Simulation summary

r²SCAN run on Co3InSnS2 (R-3m, No. 166) finished: density = 7.32 g/cm³, energy above competing phases = 34 meV/atom, cohesive energy = 4.01 eV/atom
r2SCAN+rVV10 run on Cs2ZrI6 (cesium zirconium iodide) (Fm-3m, No. 225) finished: density = 4.76 g/cm³, energy above competing phases = -83 meV/atom, cohesive energy = 3.28 eV/atom
rev-vdW-DF2 run on Hg2CdBr6 (C222, No. 21) finished: density = 5.50 g/cm³
r²SCAN run on WPdP8 (P2/c, No. 13) finished: density = 5.29 g/cm³, energy above competing phases = 93 meV/atom, cohesive energy = 4.12 eV/atom, states at Fermi level = 0.24 per eV per atom
r2SCAN+rVV10 run on K2AuC6 (P-3m1, No. 164) finished: density = 3.77 g/cm³, energy above competing phases = 9 meV/atom, cohesive energy = 5.85 eV/atom, states at Fermi level = 0.32 per eV per atom
r²SCAN run on Tc3Al (P63/mmc, No. 194) finished: density = 9.33 g/cm³, energy above competing phases = 240 meV/atom, cohesive energy = 5.70 eV/atom, states at Fermi level = 1.05 per eV per atom
r²SCAN run on Li2MnWO6 (R-3, No. 148) finished: density = 6.11 g/cm³, cohesive energy = 5.38 eV/atom
r2SCAN+rVV10 run on Cs4Br9Cl3 (R3m, No. 160) finished: density = 4.08 g/cm³, energy above competing phases = 12 meV/atom, cohesive energy = 2.46 eV/atom